Q: What does r²SCAN+rVV10 give for a free-standing (001) slab of polar orthorhombic (Pca21) Hf0.5Zr0.5O2 with 6 cation layers (polar axis c, Hf and Zr in alternate planes, 1×2 cell, with 2 × (OH⁻ added on the positive face and H⁺ added on the negative face), doped with 1 N for O and 1 F for O per 53 Å² cell, dopants in the middle layers) (remark: not checked against measurements)?
A: The dopant-induced mean bond-vector change of cation layer 1 (layers counted from the polarization's positive face) is 0.05 Å, the dopant-induced mean bond-vector change of cation layer 2 (layers counted from the polarization's positive face) is 0.08 Å, the dopant-induced mean bond-vector change of cation layer 3 (layers counted from the polarization's positive face) is 0.12 Å, the dopant-induced mean bond-vector change of cation layer 4 (layers counted from the polarization's positive face) is 0.05 Å, the dopant-induced mean bond-vector change of cation layer 5 (layers counted from the polarization's positive face) is 0.02 Å and the dopant-induced mean bond-vector change of cation layer 6 (layers counted from the polarization's positive face) is 0.01 Å.

Q: What does r²SCAN+rVV10 give for a free-standing slab model of the anatase (I41/amd) TiO2 (101) surface containing 6 cation layers (2×1, bare, 2 Al for Ti and 1 O vacancy per cell (39 Å²), dopants in the cation layer just beneath the outermost one) (remark: not checked against measurements)?
A: The mean bond-vector displacement upon doping in cation plane 1 from the face nearest the dopants is 0.09 Å, the mean bond-vector displacement upon doping in cation plane 2 from the face nearest the dopants is 0.53 Å, the mean bond-vector displacement upon doping in cation plane 3 from the face nearest the dopants is 0.08 Å, the mean bond-vector displacement upon doping in cation plane 4 from the face nearest the dopants is 0.03 Å, the mean bond-vector displacement upon doping in cation plane 5 from the face nearest the dopants is 0.01 Å and the mean bond-vector displacement upon doping in cation plane 6 from the face nearest the dopants is 0.01 Å.

Q: What does r²SCAN+rVV10 give for a slab model of the tetragonal Hf0.5Zr0.5O2 (101) surface (P42/nmc, free-standing, 6 cation layers) (indexed on a 3.6 × 3.6 × 5.2 Å cell, Hf and Zr in alternate planes, with 2 H2O taken up on each face, doped with 2 La for Hf and 1 O vacancy per 45 Å² cell, dopants in the second cation layer at the face with the higher vacuum level before doping) (remark: not checked against measurements; sensitive to the arrangement of H)?
A: The average change in bond vectors upon doping, cation layer 1 counted from the side whose vacuum level is higher before doping is 0.50 Å, the average change in bond vectors upon doping, cation layer 2 counted from the side whose vacuum level is higher before doping is 0.48 Å, the average change in bond vectors upon doping, cation layer 3 counted from the side whose vacuum level is higher before doping is 0.44 Å, the average change in bond vectors upon doping, cation layer 4 counted from the side whose vacuum level is higher before doping is 0.09 Å, the average change in bond vectors upon doping, cation layer 5 counted from the side whose vacuum level is higher before doping is 0.03 Å and the average change in bond vectors upon doping, cation layer 6 counted from the side whose vacuum level is higher before doping is 0.03 Å.

Q: What does r²SCAN+rVV10 give for a freestanding (0001)-oriented film of wurtzite ZnO (P63mc, 7 cation layers thick) (2×2 cell, with 2 × (OH⁻ added on the positive face and H⁺ added on the negative face), doped with 2 N for O and 1 O vacancy per 36 Å² cell, dopants in the middle layers) (remark: not checked against measurements)?
A: The dopant-induced mean bond-vector change of cation layer 1 (layers counted from the polarization's positive face) is 0.01 Å, the dopant-induced mean bond-vector change of cation layer 2 (layers counted from the polarization's positive face) is 0.01 Å, the dopant-induced mean bond-vector change of cation layer 3 (layers counted from the polarization's positive face) is 0.03 Å, the dopant-induced mean bond-vector change of cation layer 4 (layers counted from the polarization's positive face) is 0.74 Å, the dopant-induced mean bond-vector change of cation layer 5 (layers counted from the polarization's positive face) is 0.33 Å and the dopant-induced mean bond-vector change of cation layer 6 (layers counted from the polarization's positive face) is 0.05 Å.

Task: estimate the r²SCAN+rVV10 result for an m-ZrO2 (-111) slab in vacuum (P21/c, 6 cation layers) (clean, 1 Sn-for-Zr substitution per surface cell of 44 Å², dopants in the outermost cation layer) (remark: not checked against measurements).
Answer: mean bond-vector displacement upon doping in cation plane 1 from the face nearest the dopants 0.03 Å, mean bond-vector displacement upon doping in cation plane 2 from the face nearest the dopants 0.02 Å, mean bond-vector displacement upon doping in cation plane 3 from the face nearest the dopants 0.00 Å, mean bond-vector displacement upon doping in cation plane 4 from the face nearest the dopants 0.00 Å, mean bond-vector displacement upon doping in cation plane 5 from the face nearest the dopants 0.00 Å and mean bond-vector displacement upon doping in cation plane 6 from the face nearest the dopants 0.00 Å

Task: estimate the r²SCAN+rVV10 result for a slab model of the tetragonal Hf0.5Zr0.5O2 (101) surface (P42/nmc, free-standing, 6 cation layers) (indexed on a 3.6 × 3.6 × 5.2 Å cell, Hf and Zr in alternate planes, bare, 2 Sc for Hf and 1 O vacancy per 45 Å² cell, dopants in the second cation layer) (remark: not checked against measurements; the doped film is only metastable).
Answer: mean bond-vector displacement upon doping in cation plane 1 from the face nearest the dopants 0.51 Å, mean bond-vector displacement upon doping in cation plane 2 from the face nearest the dopants 0.29 Å, mean bond-vector displacement upon doping in cation plane 3 from the face nearest the dopants 0.08 Å, mean bond-vector displacement upon doping in cation plane 4 from the face nearest the dopants 0.02 Å, mean bond-vector displacement upon doping in cation plane 5 from the face nearest the dopants 0.01 Å and mean bond-vector displacement upon doping in cation plane 6 from the face nearest the dopants 0.02 Å

Q: What does r²SCAN+rVV10 give for an m-Hf0.5Zr0.5O2 (001) slab in vacuum (P21/c, 6 cation layers) (2×1 lateral cell, Hf and Zr alternating plane by plane, bare surfaces, 2 In on Hf sites and 1 O vacancy per 53 Å² cell, dopants in the middle layers) (remark: not checked against measurements)?
A: The average change in bond vectors upon doping, cation layer 1 counted from the side whose vacuum level is higher before doping is 0.25 Å, the average change in bond vectors upon doping, cation layer 2 counted from the side whose vacuum level is higher before doping is 0.32 Å, the average change in bond vectors upon doping, cation layer 3 counted from the side whose vacuum level is higher before doping is 0.41 Å, the average change in bond vectors upon doping, cation layer 4 counted from the side whose vacuum level is higher before doping is 0.24 Å, the average change in bond vectors upon doping, cation layer 5 counted from the side whose vacuum level is higher before doping is 0.08 Å and the average change in bond vectors upon doping, cation layer 6 counted from the side whose vacuum level is higher before doping is 0.04 Å.

Task: estimate the r²SCAN+rVV10 result for a free-standing (10-10) film of 8 cation layers cut from α (corundum, R-3c) Al2O3 (indexed on a 4.8 × 4.8 × 13.0 Å cell, 2×1 cell, bare, doped with 1 Y for Al per 123 Å² cell, dopants in the middle layers) (remark: not checked against measurements).
Answer: average bond-vector distortion on doping, cation layer 1 from the surface, two-face average 0.04 Å, average bond-vector distortion on doping, cation layer 2 from the surface, two-face average 0.05 Å, average bond-vector distortion on doping, cation layer 3 from the surface, two-face average 0.07 Å and average bond-vector distortion on doping, cation layer 4 from the surface, two-face average 0.08 Å

Task: estimate the r²SCAN+rVV10 result for a free-standing (001) film of 6 cation layers cut from antipolar orthorhombic (Pbca) HfO2 (indexed on a 10.0 × 5.2 × 5.0 Å cell, bare, doped with 2 La for Hf and 1 O vacancy per 52 Å² cell, dopants in the outermost cation layer) (remark: not checked against measurements).
Answer: mean bond-vector displacement upon doping in cation plane 1 from the face nearest the dopants 0.58 Å, mean bond-vector displacement upon doping in cation plane 2 from the face nearest the dopants 0.17 Å, mean bond-vector displacement upon doping in cation plane 3 from the face nearest the dopants 0.06 Å, mean bond-vector displacement upon doping in cation plane 4 from the face nearest the dopants 0.03 Å, mean bond-vector displacement upon doping in cation plane 5 from the face nearest the dopants 0.02 Å and mean bond-vector displacement upon doping in cation plane 6 from the face nearest the dopants 0.01 Å

Task: estimate the r²SCAN+rVV10 result for a free-standing slab model of the anatase (I41/amd) TiO2 (101) surface containing 6 cation layers (Ca-doped on Ti sites in a 2×1 cell, 1 Ca and 1 O vacancy per 39 Å² cell, bare, dopants in the middle layers) (remark: not checked against measurements).
Answer: average bond-vector distortion on doping, cation layer 1 from the surface, two-face average 0.03 Å, average bond-vector distortion on doping, cation layer 2 from the surface, two-face average 0.06 Å and average bond-vector distortion on doping, cation layer 3 from the surface, two-face average 0.34 Å

Q: What does r²SCAN+rVV10 give for a slab model of the tetragonal ZrO2 (101) surface (P42/nmc, free-standing, 6 cation layers) (planes indexed in a 3.6 Å × 3.6 Å × 5.2 Å cell, no surface passivation, 1 substitutional Sr (Zr site, top cation layer) and 1 vacant O site per 45 Å² cell) (remark: not checked against measurements)?
A: The mean bond-vector displacement upon doping in cation plane 1 from the face nearest the dopants is 0.52 Å, the mean bond-vector displacement upon doping in cation plane 2 from the face nearest the dopants is 0.23 Å, the mean bond-vector displacement upon doping in cation plane 3 from the face nearest the dopants is 0.06 Å, the mean bond-vector displacement upon doping in cation plane 4 from the face nearest the dopants is 0.01 Å, the mean bond-vector displacement upon doping in cation plane 5 from the face nearest the dopants is 0.02 Å and the mean bond-vector displacement upon doping in cation plane 6 from the face nearest the dopants is 0.04 Å.

Task: estimate the r²SCAN+rVV10 result for a free-standing slab model of the anatase (I41/amd) TiO2 (101) surface containing 6 cation layers (2×1, bare, 1 Be for Ti and 1 O vacancy per cell (39 Å²), dopants in the cation layer just beneath the outermost one) (remark: not checked against measurements).
Answer: mean bond-vector displacement upon doping in cation plane 1 from the face nearest the dopants 0.20 Å, mean bond-vector displacement upon doping in cation plane 2 from the face nearest the dopants 0.58 Å, mean bond-vector displacement upon doping in cation plane 3 from the face nearest the dopants 0.07 Å, mean bond-vector displacement upon doping in cation plane 4 from the face nearest the dopants 0.02 Å, mean bond-vector displacement upon doping in cation plane 5 from the face nearest the dopants 0.01 Å and mean bond-vector displacement upon doping in cation plane 6 from the face nearest the dopants 0.00 Å